r²SCAN gives BaCuInF7 in C2/c a volume of 14.2 Å³/atom.